Calculated properties

DFT (r2SCAN) predicts that ZnTaN2 (space group Pmmn) has a density of 7.76 g/cm³, an energy above competing phases of 230 meV/atom, a cohesive energy of 5.42 eV/atom and a states at Fermi level of 0.23 per eV per atom. r2SCAN+rVV10 gives BiNiO2F (space group Cc) a density of 8.46 g/cm³, an energy above competing phases of 91 meV/atom and a cohesive energy of 4.41 eV/atom. DFT (r2SCAN) predicts that Tl4O(CO3) (space group Pc) has a density of 7.83 g/cm³, an energy above competing phases of 8 meV/atom and a cohesive energy of 4.07 eV/atom. DFT (r2SCAN) predicts that AlGe5 (space group Pmm2) has a density of 4.94 g/cm³, an energy above competing phases of 19 meV/atom, a cohesive energy of 3.81 eV/atom and a states at Fermi level of 0.08 per eV per atom.